First-principles data

dehydrated amorphous SiO2 surface exposing strained silicon atoms and bearing 1.4 free OH groups per square nanometer, C atom (bonded to 3 H and C; C-C 1.47 Å) of intact adsorbed acetone, coverage 0.69 per nm² by r2SCAN+rVV10 (remark: one small patch, and a learned potential made the glass; the surface is metastable, as it has a lower form; at best metastable, as a reacted form is lower) => shortest C–H bond 1.09 Å, longest C–H bond length 1.10 Å, vertical position with respect to the top non-H surface atom prior to adsorption 0.5 Å